First-principles data

Ac3O4I (space group P4/mmm), at 300 K
functional: r2SCAN meta-GGA
κ_L: 4.0 W m-1 K-1
lattice thermal conductivity κ_pure of isotopically pure material: 4.0 W m-1 K-1
phonon thermal conductivity for a grain size of 100 nm: 3.0 W m-1 K-1
lattice thermal diffusivity α_L: 2.5 mm²/s
volumetric heat capacity at constant volume: 1.58 MJ/(m³ K)
heat-capacity-weighted phonon–phonon linewidth in per cent of frequency: 2.1

LiGeBO4 (space group I-4), at 300 kelvin
functional: r2SCAN meta-GGA
κ_L along a: 22 W m-1 K-1
κ_L along b: 22 W m-1 K-1
phonon thermal conductivity parallel to c: 22 W m-1 K-1

Ba3MgGeN4 (space group Pnna), at 300 kelvin
functional: r2SCAN meta-GGA
κ_L along a: 1.9 W m-1 K-1
κ_L along b: 3.0 W m-1 K-1
phonon thermal conductivity parallel to c: 1.7 W m-1 K-1

chromium iodide (CrI3) (space group C2/m), at 300 kelvin
functional: r2SCAN+U+rVV10
κ_L: 2.3 W m-1 K-1
lattice thermal conductivity κ_pure of isotopically pure material: 2.3 W m-1 K-1
phonon thermal conductivity for a grain size of 100 nm: 1.7 W m-1 K-1
lattice thermal diffusivity α_L: 2.0 mm²/s
volumetric heat capacity at constant volume: 1.16 MJ/(m³ K)
heat-capacity-weighted phonon–phonon linewidth in per cent of frequency: 1.0